Computed values

r2SCAN meta-GGA run on Sr₃B₂N₄ in No. 221 finished: magnetic moment per atom = 0.00 μ_B/atom